Calculated properties

HSE06 hybrid DFT predicts that Zn substituting for V in MgVO3 (Cmcm) (25% Zn) (remark: doubtful) has a calculated widest band gap in the vicinity of the Fermi level of 2.506 eV.
DD-r²SCANH predicts that Y3PO3 (P-1) has a calculated widest band gap in the vicinity of the Fermi level of 2.502 eV and a calculated electronic gap between occupied and empty levels of 2.502 eV.
PBE0-1/3 gives a neutral Mg vacancy in MgAc₂O₄ (I4/mmm) (35-atom simulation cell) a calculated widest band gap in the vicinity of the Fermi level of 2.682 eV, a calculated electronic gap between occupied and empty levels of 0.000 eV, a net spin magnetic moment per cell of 2 Bohr magnetons and a max. atomic spin moment ms of 0.406 Bohr magnetons.
HSE06 hybrid DFT gives S substituting for Te (site 1 of 3) in a sheet of WMoSeTe3 (1 in 18) a calculated widest band gap in the vicinity of the Fermi level of 1.612 eV and a calculated electronic gap between occupied and empty levels of 1.612 eV.
HISS predicts that K₂CuSb (Cmcm) has a calculated widest band gap in the vicinity of the Fermi level of 1.899 eV and a calculated electronic gap between occupied and empty levels of 1.899 eV.
LMBJ predicts that BaBi₂Al₂O₇ (R32) has a calculated widest band gap in the vicinity of the Fermi level of 4.558 eV and a calculated electronic gap between occupied and empty levels of 4.558 eV.
HSE06 hybrid DFT gives La₂HfZrO₇ (Imma) a calculated widest band gap in the vicinity of the Fermi level of 5.752 eV and a calculated electronic gap between occupied and empty levels of 5.752 eV.
PBE0 gives Ta substituting for V in NbVO5 (P21/m) (25% Ta) a calculated widest band gap in the vicinity of the Fermi level of 4.120 eV and a calculated electronic gap between occupied and empty levels of 4.120 eV.
r²SCAN+D3(BJ) gives a neutral S vacancy (site 1 of 6) in HfSnPtS₆ (P3m1) (36-atom simulation cell) a calculated widest band gap in the vicinity of the Fermi level of 0.558 eV and a calculated electronic gap between occupied and empty levels of 0.558 eV.
HISS gives a neutral F vacancy (next to 2 Cu) in CuHgF₅ (P1̄) (28-atom simulation cell) (remark: doubtful) a calculated widest band gap in the vicinity of the Fermi level of 2.041 eV.
HSE06 hybrid DFT gives a neutral Pb vacancy (next to 6 Se) in Pb₄SSe₂Te (R3m) (32-atom simulation cell) a calculated widest band gap in the vicinity of the Fermi level of 0.873 eV and a calculated electronic gap between occupied and empty levels of 0.000 eV.
HSE06 hybrid DFT predicts that an Ag dopant on a Mg site in MgAl₂GeO₆ (C2/c) (on 1 of 4 sublattice sites) has a calculated widest band gap in the vicinity of the Fermi level of 3.056 eV, a calculated electronic gap between occupied and empty levels of 1.584 eV, a net spin magnetic moment per cell of 1 Bohr magnetons and a max. atomic spin moment ms of 0.516 Bohr magnetons.